* CFGaO$_3$ (C222$_1$): r²SCAN+rVV10 atomic volume 9.5 Å³/atom
* CrNaTe$_2$ (P6$_3$mc): r2SCAN atomic volume 26.4 Å³/atom